First-principles data

compound & system & theory & remark & result \\
\hline
reaction WH2(Cp)* → WH2* + (Cp)* on W(110) & - & r2SCAN+rVV10//rev-vdW-DF2 & this method puts whole depositions too far uphill & energy of reaction with all species adsorbed separately -0.04 eV \\
amorphous SiO2 surface with an OH density of 4.1 nm⁻² & reaction O-H* + Hf(MeCp)2Me(OMe) → O-Hf(MeCp)2Me* + MeOH (Hf(MeCp)2Me(OMe) = methoxo(methyl)bis(methylcyclopentadienyl)hafnium) at a full inhibitor layer of (dimethylamino)trimethylsilane (bound by SiMe3(NMe2) + H* → SiC3H9* + C2H7N; 2.8 per nm²), supercell area of 1.45 nm² & rev-vdW-DF2//r2SCAN+rVV10 & not checked against measurements; one patch of a glass that a learned potential made; the slab has a lower form & overall energy change of reaction from isolated reactants to isolated products 1.91 eV \\
dissociation of adsorbed IrH(PF3)4 into adsorbed Ir(PF3)4 and H on the Al/Ir-terminated IrAl(110) surface & - & RPBE//rev-vdW-DF2 & this method puts whole depositions too far uphill & energy of reaction with all species adsorbed separately 0.20 eV \\
isomerization of the cyclic adsorbate cyclo[CCHCHCHCHCH]* to ring-opened CHCHCHCCHCH* on Ru(10-11) & - & rev-vdW-DF2 & not checked against measurements & energy of reaction with all species adsorbed separately -0.04 eV \\
TiN(100) (clean surface) & reaction HBpin → B(pin)* + H* (HBpin = pinacolborane), supercell area of 1.16 nm² & RPBE//r2SCAN+rVV10 & not checked against measurements & final-state energy with products adsorbed, relative to reactants at infinite separation 0.68 eV \\
Si(100)-(2×1), with one H on each dimer atom & etch step (*Si)SiH3 + *Si-H → *Si-*Si + SiH4(g), where the two that stay were already bonded before the step (SiH4 leaving, with a neighbour's H; once the site has reacted with 2 H2), 1.18 nm² cell & RPBE//r2SCAN+rVV10 & not checked against measurements & E_rxn to the separated products, best site found 0.73 eV; ΔE_rxn before desorption of the products 1.31 eV \\
loss of one Br atom from adsorbed SiBr2N(CH3)2 to the surface, forming SiBrN(CH3)2* and Br*, on Si-terminated TiSi2 (C54) (111) & - & rev-vdW-DF2 & not checked against measurements & energy of reaction with all species adsorbed separately 0.17 eV \\
reaction ring-C6* → chain-C6* on Ni-terminated δ-Ni2Si(100) (axes b < a < c) & chain-C6: a chain of bare carbon atoms, ring-C6: a ring of bare carbon atoms & optB88-vdW//rev-vdW-DF2 & not checked against measurements & energy of reaction with all species adsorbed separately -1.67 eV \\
surface reaction H2O(ads) + I(ads) → HI(ads) + OH(ads) on Ir(111) & - & r2SCAN+rVV10//rev-vdW-DF2 & not checked against measurements & energy of reaction with all species adsorbed separately 2.19 eV \\
the reaction CCCHO* → CHCC* + O* on Cu(111) & - & r2SCAN+rVV10//rev-vdW-DF2 & not checked against measurements & energy of reaction with all species adsorbed separately 0.45 eV \\
AlH3Br* + TiBr3* ⟶ TiHBr3* + AlH2Br* step at the Al-terminated γ-TiAl (110) slab & - & r2SCAN+rVV10//rev-vdW-DF2 & this method puts whole depositions too far uphill; a bond is so stretched that an adsorbate may be little more than its pieces; the energy of spin polarization is rev-vdW-DF2's; the slab's lower magnetic state isn't used & energy of reaction with all species adsorbed separately -0.28 eV \\
reaction Ir(cyclo[CCHCHCHCH])(C2H4)2* → Ir(C2H4)2* + cyclo[CCHCHCHCH]* on Si-terminated IrSi(011) (axes b < a < c) & - & r2SCAN+rVV10//rev-vdW-DF2 & this method puts whole depositions too far uphill & energy of reaction with all species adsorbed separately -0.34 eV \\
decomposition of the TaI adsorbate to Ta and I adatoms on aluminum-terminated Al3Ta(110) & - & r2SCAN+rVV10//rev-vdW-DF2 & this method puts whole depositions too far uphill & energy of reaction with all species adsorbed separately 0.79 eV \\
cyclo[CH2CH2CH2CH2CH2]* + * → cyclo[CH2CH2CH2CH2CH]* + H* on NiAl(110) (Al/Ni-terminated) & - & r2SCAN+rVV10//rev-vdW-DF2 & not checked against measurements & energy of reaction with all species adsorbed separately 0.63 eV \\
HI* + O* → OH* + I* on Mo(110) & - & rev-vdW-DF2 & not checked against measurements & energy of reaction with all species adsorbed separately -1.33 eV \\
c-[CCH2CH2CHCHCH2CH2CH]* + O* → c-[CCH2CH2CHCHCHCH2CH]* + OH* on Rh(211) & - & r2SCAN+rVV10//rev-vdW-DF2 & not checked against measurements; the slab's lower magnetic state isn't used & energy of reaction with all species adsorbed separately -0.46 eV \\
HF* → F* + H* on hexagonal MoSi2(10-11) (Si-terminated) & - & r2SCAN+rVV10//rev-vdW-DF2 & not checked against measurements & energy of reaction with all species adsorbed separately -1.65 eV \\
a-Si3N4 surface at coverages of 4.3 nm⁻² for NH2 and 4.3 nm⁻² for NH & etch step (*N)3Si(NH2) + HF(g) + NH3(g) → (*N)2SiF(NH2) + *NH + NH3(g) (HF breaking the Si-N back bond, with NH3 as the proton's relay), Si center with Si-N distances of 1.72, 1.75, 1.77 and 1.77 Å before reaction, 1.77 Å bond cleaved, 1.16 nm² simulation cell & rev-vdW-DF2//r2SCAN+rVV10 & not checked against measurements; its edge-sharing tetrahedra may be unusually reactive; one patch of a glass that a learned potential made; one site of one small amorphous model; the surface is metastable, as it has a lower form & relative energy of the separated products (separated reactants = 0) -1.05 eV; reaction energy before product desorption (relative to isolated reactants) -1.40 eV; E_des of the gaseous product 0.36 eV \\
clean Ge(001)-2×1 & reaction GeCl2(g) → GeCl2* (addition to dangling bonds; the Ge atom bridges the two sites) at neighbouring atoms of two dimers in one row (bare Ge and bare Ge), 2.56 nm² cell & rev-vdW-DF2//r2SCAN+rVV10 & not checked against measurements & reaction energy from separated reactants to product -1.26 eV \\
Al–acac bond breaking (Al(acac)I* → AlI* + acac*) on the Al/Rh-terminated RhAl(110) slab & acac: acetylacetonate & rev-vdW-DF2 & this method puts whole depositions too far uphill; a pose with a barely broken bond is lower & energy of reaction with all species adsorbed separately 1.09 eV \\
reaction Ta(N(CH3)2)5* → Ta(CH3NCH2)(N(CH3)2)4* + H* on Si-terminated TaSi2(10-12) & - & optB88-vdW//rev-vdW-DF2 & this method puts whole depositions too far uphill & energy of reaction with all species adsorbed separately -0.30 eV \\
clean Si(001)-(2×1) with a subsurface Ga atom under the reaction site & reaction PH3(g) → PH2* + H* (dissociative adsorption) at the two atoms of one dimer (bare Si and bare Si), surface supercell of 2.36 nm² & RPBE//r2SCAN+rVV10 & not checked against measurements & reaction energy from separated reactants to product -1.71 eV \\
surface step CH3C(CH3)C(CH3)CH3(ads) → CH3C(CH2)C(CH3)CH3(ads) + H(ads) on CsCl-structured RuSi(110) with mixed Ru/Si termination & - & r2SCAN+rVV10//rev-vdW-DF2 & not checked against measurements & energy of reaction with all species adsorbed separately 0.22 eV \\
HCN* → CN* + H* on the Sc/Si-terminated ScSi(010) surface (lattice constants c < a < b) & - & r2SCAN+rVV10//rev-vdW-DF2 & not checked against measurements; the program warned about an electronic state & energy of reaction with all species adsorbed separately -0.69 eV \\
dissociation of adsorbed CH3CH2NHCH3 into adsorbed CH3CHNHCH3 and H on the Ni/Si-terminated NiSi(111) surface & - & optB88-vdW//rev-vdW-DF2 & not checked against measurements & energy of reaction with all species adsorbed separately -0.36 eV \\
otherwise H-terminated Si(001)-(2×1) & reaction CH3* + H* → CH4(g) (recombinative desorption) at the two atoms of one dimer (Si-CH3 and Ge-H), surface supercell of 2.36 nm² & ωB97M-V//r2SCAN+rVV10 & not checked against measurements; other bonds change too; the surface rearranged as it relaxed & E_rxn to fully separated products 1.77 eV; energy of reaction to the adsorbed products (desorption not included) 1.55 eV; energy required to desorb the gaseous product 0.22 eV \\
NbCl5* + SiI3* → NbCl4* + SiClI3* step on the (10-12) surface of NbSi2 with Si termination & - & RPBE//rev-vdW-DF2 & this method puts whole depositions too far uphill & energy of reaction with all species adsorbed separately 0.46 eV \\
H-covered InN(0001)-2×2 with N adatoms & reaction H* + H* → H2(g) (recombinative desorption) at an adatom and the nearest rest atom (N-H and In-H), 1.30 nm² cell & HSE06-D3(BJ)//r2SCAN+rVV10 & not checked against measurements & energy of reaction to the adsorbed products (desorption not included) 2.72 eV \\
the reaction Pt(MeCp)(CH3)* → Pt(MeCp)* + CH3* on Pt(111) & - & RPBE//rev-vdW-DF2 & this method puts whole depositions too far uphill & energy of reaction with all species adsorbed separately -0.78 eV \\
Ta(CH3)3Cl* → Ta(CH3)3* + Cl* on the N-terminated ε-TaN(10-11) surface & - & r2SCAN+rVV10//rev-vdW-DF2 & this method puts whole depositions too far uphill & energy of reaction with all species adsorbed separately -0.51 eV \\
the reaction H2* → 2 H* on Si/Ti-terminated Ti5Si3(0001) & - & optB88-vdW//rev-vdW-DF2 & not checked against measurements; the program warned about an electronic state & energy of reaction with all species adsorbed separately -2.28 eV \\
amorphous HfO2 with 6.7 OH per nm² & reaction C4H9S* + H2O → BuSH + OH* at a full inhibitor layer of butanethiol (bound by BuSH + OH* → C4H9S* + H2O; 3.3 per nm²), 1.19 nm² cell & ωB97M-V//r2SCAN+rVV10 & r2SCAN+rVV10 missed its lab check on layers' densities and losses; one patch of a glass that a learned potential made & overall energy change of reaction from isolated reactants to isolated products 0.26 eV \\